{"compound": "orthorhombic bismuth fluoride", "space_group": "Cmcm", "method": "HSE06+D3", "density [g/cm³]": 8.064, "mean distance to the nearest neighbour [Å]": 2.291, "lattice constant a [Å]": 3.805, "lattice constant b [Å]": 7.935, "lattice constant c [Å]": 7.256, "mean distance from the Bi site to its 3 nearest neighbours [Å]": 2.321, "observed": "BiF3 (phase not stated): density 8.3 g/cm³"}
{"compound": "orthorhombic Al1 Ga1 N1 P1", "space_group": "Pmn2_1", "method": "r2SCAN+D3(BJ)", "density [g/cm³]": 3.905, "mean distance to the nearest neighbour [Å]": 2.017, "lattice constant a [Å]": 3.471, "lattice constant b [Å]": 6.127, "lattice constant c [Å]": 5.666, "mean distance from the P site to its 3 nearest neighbours [Å]": 2.287}
{"compound": "tetragonal In2 La1 Pd1 Pt1", "space_group": "P4/nmm", "method": "PBEsol", "density [g/cm³]": 10.10, "mean distance to the nearest neighbour [Å]": 2.795}
{"compound": "monoclinic In1 N6 Y5", "space_group": "P2/m", "method": "r²SCAN", "density [g/cm³]": 6.202, "mean distance to the nearest neighbour [Å]": 2.412, "lattice constant a [Å]": 5.961, "lattice constant b [Å]": 3.443, "lattice constant c [Å]": 8.393, "β of the conventional cell [°]": 90.51}
{"compound": "rhombohedral O6 Pb2 Pt1 Zn1", "space_group": "R3", "system": "R3 order with 40% unlike pairs", "method": "PBEsol", "density [g/cm³]": 9.392, "mean distance to the nearest neighbour [Å]": 2.042, "lattice constant a [Å]": 5.533, "lattice constant c [Å]": 30.84}
{"compound": "hexagonal S1 Ti2", "space_group": "P6_3/mmc", "method": "r²SCAN", "density [g/cm³]": 4.405, "mean distance to the nearest neighbour [Å]": 2.467, "lattice constant a [Å]": 3.204, "lattice constant c [Å]": 10.84, "mean distance from the S site to its 6 nearest neighbours [Å]": 2.467, "observed": "S1 Ti2 (Pnnm): density 4.8 g/cm³"}
{"compound": "rhombohedral F6 I1 Rb1", "space_group": "R-3m", "method": "r²SCAN", "density [g/cm³]": 3.699, "mean distance to the nearest neighbour [Å]": 2.140, "lattice constant a [Å]": 5.657, "lattice constant c [Å]": 15.86, "mean distance from the Rb site to its 12 nearest neighbours [Å]": 3.188}
{"compound": "Al7P4Sb3", "space_group": "R3m", "method": "r²SCAN", "density [g/cm³]": 3.336, "mean distance to the nearest neighbour [Å]": 2.444, "lattice constant a [Å]": 4.078, "lattice constant c [Å]": 70.32, "mean distance from the Al site to its 4 nearest neighbours [Å]": 2.506}
{"compound": "rhombohedral Mg1 Sc2 Se6 Si1", "space_group": "R-3", "method": "HSE06", "density [g/cm³]": 4.515, "mean distance to the nearest neighbour [Å]": 2.544, "lattice constant a [Å]": 6.666, "lattice constant c [Å]": 17.66, "mean distance from the Se site to its first shell of neighbours [Å]": 2.476}
{"compound": "ScBiS3", "space_group": "P-1", "system": "P-1 order with 58% unlike pairs", "method": "r²SCAN", "density [g/cm³]": 4.635, "mean distance to the nearest neighbour [Å]": 2.583, "lattice constant a [Å]": 7.693, "lattice constant b [Å]": 7.861, "lattice constant c [Å]": 10.35}
{"compound": "In5As2Sb3", "space_group": "Immm", "method": "r²SCAN", "density [g/cm³]": 6.919, "mean distance to the nearest neighbour [Å]": 2.904, "lattice constant a [Å]": 4.149, "lattice constant b [Å]": 5.936, "lattice constant c [Å]": 21.23, "mean distance from the As site to its 6 nearest neighbours [Å]": 2.895}
{"compound": "FeNi12Ag3", "space_group": "P4/mmm", "method": "PBEsol", "density [g/cm³]": 9.716, "mean distance to the nearest neighbour [Å]": 2.503, "lattice constant a [Å]": 3.594, "lattice constant c [Å]": 14.34, "mean distance from the Fe site to its 12 nearest neighbours [Å]": 2.473}
{"compound": "orthorhombic Cd1 Mg5", "space_group": "Amm2", "method": "r²SCAN", "density [g/cm³]": 2.950, "mean distance to the nearest neighbour [Å]": 3.118, "lattice constant a [Å]": 5.091, "lattice constant b [Å]": 3.175, "lattice constant c [Å]": 16.30, "mean distance from the Cd site to its 12 nearest neighbours [Å]": 3.131}
{"compound": "triclinic C14H12N2Te4", "space_group": "P-1", "system": "at 2 GPa", "method": "r2SCAN+D3(BJ)", "density [g/cm³]": 3.243, "mean distance to the nearest neighbour [Å]": 1.238, "mean distance from the Te site to its first shell of neighbours [Å]": 2.084}
{"compound": "hexagonal Ga2 S1 Te1", "space_group": "P-6m2", "system": "P3m1 order with 0% unlike pairs", "method": "HSE06+D3", "density [g/cm³]": 4.732, "mean distance to the nearest neighbour [Å]": 2.464, "lattice constant a [Å]": 3.838, "lattice constant c [Å]": 32.91}
{"compound": "rhombohedral Ga1 Ni1 Ru2 Y4", "space_group": "R-3m", "method": "r²SCAN", "density [g/cm³]": 7.036, "mean distance to the nearest neighbour [Å]": 2.924, "lattice constant a [Å]": 4.854, "lattice constant c [Å]": 23.81, "mean distance from the Y site to its 14 nearest neighbours [Å]": 3.172}